Crystal & Case & Theory & Remark & Bader charge of the reacting Al atom at the transition state [e] & Bader charge of the reacting Hf atom at the transition state [e] \\
\hline
OH-terminated amorphous Al2O3 (7.2 OH nm⁻²) & reaction HfCp(OMe)3 → Hf(C5H5)(OMe)2* + OMe* (HfCp(OMe)3 = (cyclopentadienyl)trimethoxohafnium), 1.11 nm² surface unit cell & r²SCAN+rVV10 & crowded by its periodic images; one patch of a glass that a learned potential made; the slab has a lower form & 2.60 & 2.58 \\